* ScInN$_{2}$ in R$\bar{3}$m, at a pressure of 5 GPa: DSH calculated band gap 3.39 eV
* Ta$_{2}$RuN in P$\bar{6}$m2: HSEsol cell volume per atom 13.1 Å^3/atom
* InAl6N7 in R3m: GGA-PBEsol calculated density 3.988 g/cm^3, avg. NN distance r$_{NN}$ 1.902 angstrom, lattice constant a 3.150 angstrom, unit-cell parameter c 54.47 angstrom, ⟨d⟩ from the N site to its 4 NNs 1.937 angstrom
* Cs$_{2}$AgPbF$_{6}$ in Fm$\bar{3}$m: SevenNet-l3i5 (machine-learned potential) VRH shear modulus G 11.41 GPa, VRH Young's modulus 31.64 GPa, c$_{11}$ 57.33 GPa, c$_{12}$ 40.87 GPa, c$_{44}$ 14.21 GPa, polycrystalline Poisson's ratio ν (Hill average) 0.386
* MgPd$_{5}$ in P$\bar{6}$2m, with the lattice vectors of RuPd$_{5}$: TM calculated band gap 0.00 eV
* In$_{3}$AlP$_{4}$ in R3m: r²SCAN (remark: without LO-TO splitting) highest-frequency Γ mode without LO–TO splitting 437 cm⁻¹
* CN in Pnnm, -3% biaxial strain in the (010) plane: PET-OMat-S (machine-learned potential) cell volume per atom 6.0 Å^3/atom
* InGaAlN$_{3}$ in Pmm2: r²SCAN calculated E$_{g}$^dir 1.613 eV